Computed values

When CoRh2Ga4 (space group R-3m) is calculated with r2SCAN, the occupation n_4p per Ga atom is 2.1 and the centroid of the occupied Ga 4p PDOS (EF = 0) is -4.03 eV.
When BaLaAgTe3 (space group P21/m) is calculated with r²SCAN+rVV10, the occupation n_4d per Ag atom is 9.9, the centroid of the occupied Ag 4d PDOS (E_VBM = 0) is -3.95 eV, the occupation n_5p per Ba atom is 6.0, the centroid of the occupied Ba 5p PDOS (E_VBM = 0) is -13.28 eV, the occupation n_5d per La atom is 1.9 and the occupation n_4f per La atom is 0.2.